Computed values

Formula & Symmetry & Case & Functional & Result \\
\hline
orthorhombic tridymite (SiO2) & C2221 & -1% uniaxial strain along [001] & non-SCC DFTB (tight binding) & strain-induced change in total energy 0.165 meV per atom; uniaxial stress (tension positive) -0.383 GPa \\
Cd$_6$Te$_5$Se & No. 157 & - & DFT (r2SCAN) & m$_h$* (harmonic average over directions) 0.250 mₑ; maximum phonon frequency at Γ (simulation cell) 171.4 cm^-1; mixing energy relative to CdSe and CdTe in the P63mc structure 4.893 meV per atom \\